orthorhombic NiBiAgTe3 (No. 62) / r2SCAN+rVV10 / electrons per atom (filled shells, Ag 4d) 9.8 / band centre from the Fermi level (filled shells, Ag 4d) -4.95 eV / electrons per atom (filled shells, Bi 6s) 1.9 / band centre from the Fermi level (filled shells, Bi 6s) -11.17 eV / electrons per atom (filled shells, Bi 6p) 2.9 / band centre from the Fermi level (filled shells, Bi 6p) -3.45 eV
monoclinic CmSbO4 (No. 14) / r2SCAN / nearest neighbours (Sb–O) 1.94 Å / nearest neighbours (Cm–O) 2.30 Å
Pd8Se (P-62m) / r2SCAN / plasma frequency 2.88 eV / rms Fermi velocity 2.17 ×10⁵ m/s / resistivity times mean free path 15.1 ×10⁻¹⁶ Ω m² / lowest plasma frequency 2.16 eV / highest plasma frequency 3.94 eV / resistivity times mean free path along best axis 8.58 ×10⁻¹⁶ Ω m²
orthorhombic MoCr2O8 (No. 35) / r2SCAN+U+rVV10 / mean Bader charge (Cr) 2.15 e / mean Bader charge (Mo) 2.91 e / mean Bader charge (O) -0.90 e
tetragonal Au3Sc2 (No. 139) / r2SCAN / energy of formation -0.86 eV per atom
orthorhombic Ga6ZnZr (No. 65) / r2SCAN / mean Bader charge (Zr) 1.28 e / mean Bader charge (Zn) -0.05 e / mean Bader charge (Ga) -0.20 e
triclinic Cu2F5 (No. 2) / r2SCAN / electron density of states mass 4.8 m_e / effective density of conduction states at 300 K 2.6e+20 per cm³ / distance to the next conduction band of its spin 0.11 eV / hole mass 12 m_e / hole density of states mass 12 m_e / effective density of valence states at 300 K 1e+21 per cm³
orthorhombic NbTaSi (No. 69) / r2SCAN / plasma frequency 3.28 eV / rms Fermi velocity 3.65 ×10⁵ m/s / resistivity times mean free path 18.1 ×10⁻¹⁶ Ω m² / lowest plasma frequency 2.91 eV / highest plasma frequency 3.83 eV / resistivity times mean free path along best axis 14.8 ×10⁻¹⁶ Ω m²
CuAuSi2 (P2/m) / r2SCAN / mean Bader basin volume (Cu) 13.5 Å³ / mean Bader basin volume (Au) 24.1 Å³ / mean Bader basin volume (Si) 15.6 Å³
orthorhombic CsGeF5 (No. 74) / r2SCAN / volume 18.2 Å³ per atom
monoclinic Zr2Sc4N3S3 (No. 15) / r2SCAN / volume 14.5 Å³ per atom
orthorhombic Al2MnTi8 (No. 71) / r2SCAN / plasma frequency 1.85 eV / rms Fermi velocity 1.82 ×10⁵ m/s / resistivity times mean free path 29.7 ×10⁻¹⁶ Ω m² / lowest plasma frequency 0.96 eV / highest plasma frequency 2.27 eV / resistivity times mean free path along best axis 19.8 ×10⁻¹⁶ Ω m²
tetragonal RuLaSbO (No. 129) / r2SCAN / elastic constant (C11) 163 GPa / elastic constant (C12) 80.7 GPa / elastic constant (C13) 66.4 GPa / elastic constant (C33) 90.9 GPa / elastic constant (C44) 43.2 GPa / elastic constant (C66) 71.0 GPa
triclinic VAlO4 (No. 2) / r2SCAN / bulk over shear modulus 2.02 / longitudinal sound speed 7.79 km/s / transverse sound speed 4.26 km/s / mean sound speed 4.75 km/s / Debye temperature 621 K / minimum lattice thermal conductivity 1.8 W/(m K)
tetragonal SnGaPt5 (No. 123) / r2SCAN / energy of formation -0.42 eV per atom
tetragonal Cu2YLa3O8 (No. 99) / r2SCAN / nearest neighbours (Cu–O) 1.98 Å / nearest neighbours (Y–O) 2.27 Å / nearest neighbours (La–O) 2.36 Å